DFT results

With r2SCAN+rVV10, we obtain for Ta6SnPb (Pm-3) (remark: doubtful: the cell and its end members may not have kept one structure) an excess enthalpy over a mechanical mixture of Pm-3n Ta3Sn and Pm-3n Ta3Pb of -0.015 meV per atom.